crystal	symmetry	system	method	result
HfNb2Mn3	P4/mmm, tetragonal	-	PET-OMat-S (machine-learned potential)	lowest optical phonon at the zone centre (negative if imaginary) 72.89 cm⁻¹
Cs2KRbCa4Sb4	I4mm	-0.5% uniaxial strain along [100]	DFT-PBEsol	lowest optical phonon at the zone centre (negative if imaginary) 37.11 cm⁻¹; mean electronic relative permittivity 6.334; long-wavelength refractive index (mean over directions) 2.517
MgCd3Te4	Pmm2	+2.4% shear strain between [001] and [010]	DFT (r2SCAN)	lowest optical phonon at the zone centre (negative if imaginary) 33.82 cm⁻¹
Rb2I2BrCl	Cm, monoclinic	+2.25% shear strain between [001] and [010]	DFT (r2SCAN)	lowest optical phonon at the zone centre (negative if imaginary) 23.36 cm⁻¹; mean electronic relative permittivity 3.151; long-wavelength refractive index (mean over directions) 1.775
AuPd2Sn2Sb	R-3m	-	DFT-PBEsol	lowest optical phonon at the zone centre (negative if imaginary) 14.36 cm⁻¹
CdZn2Se2Te	P3m1, trigonal	-	DFT-PBEsol	lowest optical phonon at the zone centre (negative if imaginary) 29.51 cm⁻¹; mean lattice thermal conductivity at 300 K 3.896 W/(m K); lattice thermal conductivity across the c axis at 300 K 4.222 W/(m K); lattice thermal conductivity along the c axis at 300 K 3.243 W/(m K); mean lattice thermal conductivity at 300 K with a single isotope of each element 3.978 W/(m K)
LaTiAu2Zn	I-4m2, tetragonal	-	DFT (r2SCAN)	lowest optical phonon at the zone centre (negative if imaginary) 74.98 cm⁻¹
magnesium tungstate	C2/c, monoclinic	-	r²SCAN+rVV10	lowest optical phonon at the zone centre (negative if imaginary) 88.83 cm⁻¹
SiSn	Cm, monoclinic	at 6 GPa	PET-OMat-S (machine-learned potential)	lowest optical phonon at the zone centre (negative if imaginary) 42.75 cm⁻¹
TiHfS3Se	P3m1	-	r²SCAN+rVV10	lowest optical phonon at the zone centre (negative if imaginary) 26.96 cm⁻¹
La6As2SbBi3	C2/m	at 1.5 GPa	PET-MAD-S 1.6 (machine-learned potential)	lowest optical phonon at the zone centre (negative if imaginary) 45.65 cm⁻¹
ReAlB4	P6/mmm, hexagonal	-	MACE-MPA-0 (machine-learned potential)	lowest optical phonon at the zone centre (negative if imaginary) -67.95 cm⁻¹
MgZr3N	Pmmm, orthorhombic	-3.6% uniaxial strain along [100]	DFT-PBEsol	lowest optical phonon at the zone centre (negative if imaginary) 121.8 cm⁻¹
Co2NiAl	P4/mmm, tetragonal	-3% uniaxial strain along [110]	HSE03	lowest optical phonon at the zone centre (negative if imaginary) 171.9 cm⁻¹
HfRhAs	F-43m	on the lattice of TiRhAs	DFT-PBEsol	lowest optical phonon at the zone centre (negative if imaginary) 212.2 cm⁻¹; birefringence (extraordinary less ordinary index) 0.000
GaIn4P2As3	Imm2, orthorhombic	+3% biaxial strain in the (001) plane	SevenNet-l3i5+D3(BJ) (machine-learned potential)	lowest optical phonon at the zone centre (negative if imaginary) 46.72 cm⁻¹
MgCrF6	R-3, rhombohedral	-	DFT-PBEsol	lowest optical phonon at the zone centre (negative if imaginary) 79.17 cm⁻¹
ZrPtSn	F-43m	-3% uniaxial strain along [001]	PET-OMAD-S (machine-learned potential)	lowest optical phonon at the zone centre (negative if imaginary) 167.0 cm⁻¹
AgCaScF6	P3	-	hybrid DFT (HSE06)	lowest optical phonon at the zone centre (negative if imaginary) 12.57 cm⁻¹
In4Sb3Se	Pmm2, orthorhombic	-	DFT-PBEsol	lowest optical phonon at the zone centre (negative if imaginary) 16.87 cm⁻¹
InAu2AsS4	P1	at 2 GPa	DFT-PBEsol	lowest optical phonon at the zone centre (negative if imaginary) 42.65 cm⁻¹
BaZn2N2	P-3m1, trigonal	-	DFT (r2SCAN)	lowest optical phonon at the zone centre (negative if imaginary) 91.70 cm⁻¹
yttrium oxytelluride	I4/mmm, tetragonal	at 10 GPa	DFT-PBEsol	lowest optical phonon at the zone centre (negative if imaginary) 107.6 cm⁻¹; mean lattice thermal conductivity at 300 K 13.54 W/(m K); lattice thermal conductivity across the c axis at 300 K 16.13 W/(m K); mean lattice thermal conductivity at 300 K with a single isotope of each element 14.05 W/(m K)
BaGa2H6	R3m, rhombohedral	-	HSE06+D3(BJ)	lowest optical phonon at the zone centre (negative if imaginary) -312.0 cm⁻¹
RhPd5	P4/mmm	-3% biaxial strain in the (100) plane, other dimensions held	PET-OMat-S (machine-learned potential)	lowest optical phonon at the zone centre (negative if imaginary) 77.11 cm⁻¹
Al4PAs3	Pmm2, orthorhombic	-3% uniaxial strain along [001]	DFT-PBEsol	lowest optical phonon at the zone centre (negative if imaginary) 86.15 cm⁻¹; mean lattice thermal conductivity at 300 K 42.39 W/(m K); mean lattice thermal conductivity at 300 K with a single isotope of each element 42.39 W/(m K)
Ga2AlAsSb2	Imm2, orthorhombic	on the lattice of Ga2AlPSb2	DFT (r2SCAN)	lowest optical phonon at the zone centre (negative if imaginary) 59.88 cm⁻¹
MgZn4S3Te2	Imm2, orthorhombic	-	DFT-PBEsol	lowest optical phonon at the zone centre (negative if imaginary) 38.33 cm⁻¹
WCo5	P-62m, hexagonal	on the lattice of CuCo5	EAM (force field)	lowest optical phonon at the zone centre (negative if imaginary) 125.9 cm⁻¹
CsAuZnTe2	Cmme, orthorhombic	-	DFT (r2SCAN)	lowest optical phonon at the zone centre (negative if imaginary) 27.22 cm⁻¹
L12 MnNi3	Pm-3m, cubic	+2% uniaxial strain along [001]	hybrid DFT (HSE06)	lowest optical phonon at the zone centre (negative if imaginary) 200.3 cm⁻¹
CaCuO2	P4/mmm	-	DFT-PBEsol	lowest optical phonon at the zone centre (negative if imaginary) 114.6 cm⁻¹